Calculated properties

Calculations on a Bi_S center (next to 3 Cd and 1 Hg) in Cd₂Hg₄S₃Te₃ in No. 156 (substitution level 1/9) with PBE (remark: doubtful: it includes the strain energy of another functional's geometry) yield a ΔE_sub of 1.82 eV.